| formula | space group | case | functional | remark | formation energy [eV] |
|---|---|---|---|---|---|
| Ga2AlSb3 | Pmm2 | neutral Sb vacancy (site 1 of 4), 24-atom cell, from the pure elements | DFT (PBEsol) | doubtful | 3.02 |
| ordered In0.25Al0.75P0.5Sb0.5 | P3m1, #156 | neutral Sb antisite on the In site (SbIn), 32-atom cell, from the pure elements | DFT-LDA | doubtful: it includes the strain energy of another functional's geometry | 1.74 |
| scandium iridium chromium oxide Sc2IrCrO8 | Cmmm, #65 | neutral Ir antisite on the Sc site (IrSc), 24-atom cell, from the pure elements | mBEEF | doubtful: it includes the strain energy of another functional's geometry | 6.33 |
| Sr-Mg-Ag-Zn compound SrMgAgZn | R3m, #160 | neutral Ag antisite on the Mg site (AgMg), 32-atom cell, from the pure elements | MACE-MPA-0 (machine-learned potential) | - | 0.05 |
| Sn4AsTe2S | P2/m, #10 | neutral native Sn interstitial (Sn_i), 32-atom cell, from the pure elements | PET-OMAD-S (machine-learned potential) | - | 1.56 |
| yttrium iridium germanide YIrGe | Pnma, #62 | neutral missing Ir atom (VIr), 24-atom cell, from the pure elements | r2SCAN meta-GGA | - | 2.09 |
| sodium silver chloride NaAgCl6 | P-1, #2 | neutral native Na interstitial (Na_i), 32-atom cell, from the pure elements | rVV10 | - | -3.41 |
| potassium thallium gold telluride KTlAu2Te2 | P-3m1, #164 | neutral missing Au atom (VAu), 24-atom cell, from the pure elements | mBEEF | doubtful: it includes the strain energy of another functional's geometry | 0.42 |
| Ge6SSe3Te2 | P1 | neutral Te vacancy (site 1 of 2), 36-atom cell, from the pure elements | DFT-LDA | doubtful: it includes the strain energy of another functional's geometry | 2.27 |
| La-Ag-Sn compound La2Ag2Sn3 | P21/m, #11 | neutral missing Sn atom (VSn) (6-fold site), 28-atom cell, from the pure elements | DFT-LDA | doubtful: it includes the strain energy of another functional's geometry | 2.60 |
| Mn-Pd-Cu compound MnPd14Cu | P4/mmm, #123 | neutral missing Pd atom (VPd) (site 3 of 5), 32-atom cell, from the pure elements | DFT (PBEsol) | - | 1.65 |
| Hf-Cr-Pt compound HfCrPt6 | P4/mmm, #123 | neutral Cr antisite on the Pt site (CrPt) (next to 4 Hf and 8 Pt), 32-atom cell, from the pure elements | DFT (PBEsol) | - | 1.45 |
| palladium rhodium sulfide PdRh2S4 | I41/amd, #141 | neutral S antisite on the Rh site (SRh), 28-atom cell, from the pure elements | MS-PBEl | doubtful: it includes the strain energy of another functional's geometry | 2.69 |
| ordered CdS0.125Se0.125Te0.75 | R3m, #160 | neutral native Cd interstitial (Cd_i), 48-atom cell, from the pure elements | DFT (PBEsol) | - | 1.54 |
| strontium hafnium nitride SrHf3N4 | P63/mmc, #194 | neutral native N interstitial (N_i), 48-atom cell, from the pure elements | DFT (PBEsol) | - | 2.07 |
| Hf3GaN | Cmcm | neutral N interstitial, 30-atom cell, from the pure elements | PET-OMAD-S (machine-learned potential) | - | -1.64 |
| sodium magnesium bismuth oxide Na3Mg2BiO6 | C2/m, #12 | neutral interstitial Li atom (Li_i), 36-atom cell, from the pure elements | PET-OMat-S (machine-learned potential) | - | -0.42 |
| ordered GaTe0.375Se0.625 | Pm, #6 | neutral native Te interstitial (Te_i), 32-atom cell, from the pure elements | MACE-MPA-0+D3(BJ) (machine-learned potential) | - | 1.94 |
| ordered Mg0.5Zn0.5O | Cm, #8 | neutral missing O atom (VO) (site 1 of 6), 36-atom cell, from the pure elements | DFT-LDA | doubtful: it includes the strain energy of another functional's geometry | 5.65 |
| Co-Ni-Cu compound Co4NiCu | R3, #146 | neutral Ni antisite on the Co site (NiCo) (next to 8 Co, 2 Cu and 2 Ni), 24-atom cell, from the pure elements | HSE06 hybrid DFT | doubtful: it includes the strain energy of another functional's geometry | -0.17 |
| ordered InAs0.2Sb0.8 | Cm, #8 | neutral missing Sb atom (VSb) (site 1 of 4), 30-atom cell, from the pure elements | HSE06 hybrid DFT | doubtful: it includes the strain energy of another functional's geometry | 2.80 |
| TiSi3O8 | P3, #143 | neutral missing O atom (VO) (site 1 of 4), 36-atom cell, from the pure elements | MACE-MPA-0 (machine-learned potential) | - | 5.92 |
| BiSbTe2Se | - | neutral Se antisite on the Te site (SeTe) (site 1 of 4) in a sheet, 20-atom cell, from the pure elements | PET-MAD-S 1.6 (machine-learned potential) | - | -0.09 |
| hafnium zirconium nitride Hf5ZrN5 | C2/m, #12 | neutral missing Hf atom (VHf) (site 3 of 3), 33-atom cell, from the pure elements | PET-OMat-S (machine-learned potential) | - | 2.78 |
| KMnCl3 | I4/mcm | neutral Cl vacancy (2-fold site), 30-atom cell, from the pure elements | SevenNet-0 (machine-learned potential) | - | 2.09 |
| ordered Mg0.875Zn0.125O | Cm, #8 | neutral missing O atom (VO) (site 7 of 8), 32-atom cell, from the pure elements | DFT (PBEsol) | - | 6.11 |
| Mg-Y-Au compound Mg2YAu | F-43m, #216 | neutral missing Y atom (VY), 32-atom cell, from the pure elements | DFT (PBEsol) | doubtful: a reported test of magnetic order or of stability may not show what is said of it | -0.38 |
| yttrium scandium zirconium antimonide YSc2ZrSb2 | I4mm, #107 | neutral missing Zr atom (VZr), 30-atom cell, from the pure elements | WC | doubtful: it includes the strain energy of another functional's geometry | 1.76 |
| Ba-Ca compound Ba5Ca | P4/mmm, #123 | neutral interstitial He atom (He_i), 24-atom cell, Ca-rich | r²SCAN+SOC | doubtful: it includes the strain energy of another functional's geometry | 0.68 |
| tantalum titanium carbide TaTi3C4 | Cmmm, #65 | neutral missing C atom (VC) (next to 1 Ta and 5 Ti), 48-atom cell, from the pure elements | r2SCAN meta-GGA | doubtful | 0.98 |
| Fe3Al4 | C2/m | neutral C interstitial, 42-atom cell, Al-rich | r2SCAN meta-GGA | doubtful: it includes the strain energy of another functional's geometry | 1.91 |
| Ir-Ni-Cu-Al compound Ir2NiCu2Al3 | Cmm2, #35 | neutral interstitial N atom (N_i), 32-atom cell, from the pure elements | DFT (PBEsol) | - | 1.22 |